HSE gives Ti6C3N2 (space group No. 12) (-3% (010) biaxial strain) an electronic density of states near the Fermi level (within about 0.4 eV) of 0.259 states/eV per atom.

r²SCAN gives Nb11Ti (space group No. 71) (pressurized to 4 GPa) an electronic density of states near the Fermi level (within about 0.4 eV) of 1.366 states/eV per atom.

GAM gives PbInZn4Si2As8 (space group No. 38) (+1% axial strain in the [010] direction) an electronic density of states near the Fermi level (within about 0.4 eV) of 0.371 states/eV per atom, a total energy per atom referenced to zero strain of 0.333 meV atom⁻¹ and a uniaxial normal stress (compression negative) of 0.564 GPa.

GGA-PBEsol gives Al3WMo2O12 (space group No. 12) an electronic density of states near the Fermi level (within about 0.4 eV) of 0.170 states/eV per atom.